{"compound": "V_O–2H complex near the SiO2/4H-SiC(11-20) interface", "system": "0.6 Å into the amorphous SiO2 from interface 1", "method": "DFT (r2SCAN)", "remark": "one site in one model; shallow levels aren't counted; the passivant doesn't stay bonded at the defect; the defect moves or rebonds away from this site", "favoured charge state with the Fermi energy at the 4H-SiC VBM [e]": 1, "defect charge state with the Fermi level at the conduction band edge of 4H-SiC [e]": 0.00}